First-principles data

ordered W$_{0.5}$Mo$_{0.5}$O$_{3}$ (No. 2) was studied in r2SCAN+U, where its shear modulus equals 46 GPa and its Young's modulus E equals 98 GPa.
V$_{2}$MoSi (No. 131) was studied in DFT (r2SCAN), where its shear modulus equals 128 GPa and its Young's modulus E equals 324 GPa.
Within DFT (r2SCAN), ScInGa$_{2}$S$_{6}$ (No. 144) is found to have a shear modulus of 17 GPa and a Young's modulus E of 42 GPa.
Within DFT (r2SCAN), NiBeP (No. 216) is found to have a shear modulus of 21.2 GPa and a Young's modulus E of 61 GPa.
Ca$_{4}$Sc$_{3}$N$_{5}$ (No. 71) was studied in DFT (r2SCAN), where its shear modulus equals 43 GPa and its Young's modulus E equals 107 GPa.
half-Heusler ZrRhSb was studied in DFT (r2SCAN), where its shear modulus equals 69 GPa and its Young's modulus E equals 180 GPa.
MoTc$_{6}$C (No. 156) was studied in DFT (r2SCAN), where its shear modulus equals 123 GPa and its Young's modulus E equals 325 GPa.
Re$_{6}$RuC (No. 187) was studied in DFT (r2SCAN), where its shear modulus equals 213 GPa and its Young's modulus E equals 542 GPa.
Within r2SCAN+U, Fe$_{2}$W$_{3}$O$_{8}$ (No. 9) is found to have a shear modulus of 54 GPa and a Young's modulus E of 148 GPa.
InSbS$_{3}$ (No. 160) was studied in r2SCAN+rVV10, where its shear modulus equals 16 GPa and its Young's modulus E equals 43 GPa.
La3ZnTiS7 (P63, No. 173) was studied in DFT (r2SCAN), where its shear modulus equals 28 GPa and its Young's modulus E equals 72 GPa.
Within DFT (r2SCAN), K6NpB48 (Pm-3m) is found to have a shear modulus of 112 GPa and a Young's modulus E of 267 GPa.